compound  space group  method  atomic volume [Å³ per atom]
HgInNa  P$\bar{6}$m2, no. 187  r2SCAN  24.9
Er$_{6}$Mn$_{23}$  Fm$\bar{3}$m, no. 225  r2SCAN  17.4
KIn5Br6  C2/m  r2SCAN+rVV10  35.2
RaSr2Sb2  P-3m1  r2SCAN+rVV10  43.8